Computed values

At the r2SCAN+rVV10 level, Cu2SiSe3 (Cc, no. 9) shows a mass density of 5.32 g cm⁻³, a signed distance to the hull of all other phases (positive above) of 17 meV/atom and a cohesion energy of 3.88 eV atom⁻¹. Experiment gives it a density of 5.15 g/cm³ (β, monoclinic).
At the r²SCAN level, a (10-2)-oriented surface of TbK3F6 (P21/c, no. 14) (remark: 4f levels left out) shows an ionization energy of 7.06 eV.
According to r2SCAN+rVV10, the (102) surface of In4GeSb2Te (I-42m) has an ionization energy of 4.81 eV.
At the r²SCAN level, a (111)-oriented surface of Co2P (Pnma, no. 62) shows a γ_surf of 2.00 J m-2.
According to Boltzmann equation in r2SCAN+D4, Bi10Te3 (R-3m, no. 166) has a proportion of κL due to wave-like phonon tunnelling at 300 K (Boltzmann equation, r2SCAN) of 8.01 % and a mode-averaged phonon linewidth normalized by frequency at 300 K in r2SCAN with van der Waals corrections of 1.4 %.
According to HSE, CdRb2O2 (Pbcn, no. 60) has a calculated min. direct gap of 2.71 eV.
At the Boltzmann equation in r2SCAN level, kesterite ZnAg2GeS4 shows a proportion of κL due to wave-like phonon tunnelling at 300 K (Boltzmann equation, r2SCAN) of 17.04 %, a max/min LTC anisotropy at 300 K (DFT-r2SCAN + BTE) of 1.21, a smallest eigenvalue of the κL tensor at 300 K (r2SCAN-BTE) of 0.63 W/(m K), a mean ratio of phonon line width to phonon frequency at 300 K (DFT-BTE, r2SCAN) of 4.19 % and an average lattice thermal conductivity at 300 K from the Boltzmann transport equation with r2SCAN of 0.72 W/(m K).
According to r²SCAN, HfZr2Zn (Cmcm) has a mass density of 8.49 g cm⁻³, a signed distance to the hull of all other phases (positive above) of 82 meV/atom, a cohesion energy of 4.89 eV atom⁻¹ and a density of states at the Fermi energy of 1.14 per eV per atom.